FrBa2Ni2F9 in R3m | r2SCAN+U | calculated electronic band gap: 5.08 eV
Tl6MoO12 in R-3 | DFT (r2SCAN) | calculated electronic band gap: 0.65 eV
LaGaSb2 in C2221 | hybrid DFT (HSE06) | calculated electronic band gap: 0.00 eV
MgCoTeO6 in P312 | r2SCAN+U | calculated electronic band gap: 1.33 eV